Calculated properties

crystal; space group; theory; result
LiGa₃; Pm3̄m, #221; PBEsol with the coupling to phonons; Sommerfeld coefficient 4.91 mJ/(mol K²)
PdH2; Fm-3m; r²SCAN; ΔH_f 0.06 eV per atom
ε-vanadyl phosphate; Cc, #9; TASK; calculated E_g^dir − E_g (TASK) 0.03 eV
Ni2PdO6; P-31m; r2SCAN+rVV10; calculated E_g 1.09 eV
In(NO₂)Cl₂; Cmcm, #63; rev-vdW-DF2; volume 21.2 A^3/atom
KSr₂TaO₅; Immm, #71; r2SCAN+rVV10; total magnetic moment per atom 0.00 μB/atom
Sr₂GaSbO₆; I4/m, #87; an optimally tuned hybrid (PBE-based, with a spin-orbit correction); calculated band gap indirectness (E_dir − E_g) from the optimally tuned hybrid 0.00 eV
Ca₅Mg₂F₁₂; P1̄, #2; r²SCAN; volume 14.9 A^3/atom
BaCd2As2; I4/mmm; r²SCAN; effective mass of electrons 0.30 m₀
zirconium nitride fluoride; P2₁/c, #14; r2SCAN+rVV10; "dn_avg/dP 0.82 10⁻³ per GPa; maximum stress-optic constant C 13.38 per TPa; maximum acousto-optical figure of merit n⁶p²/(ρv³) for longitudinal sound waves 2.51 10⁻¹⁵ s³/kg; highest value of the Brillouin figure n⁷p²/(ρv) 291 10⁻⁹ m² s/kg"
Li₂NiCrO₄; Cmmm, #65; r2SCAN+U; ΔH_f -1.89 eV per atom
wolframite-type gallium tantalate; -; r²SCAN; ΔH_f -2.69 eV per atom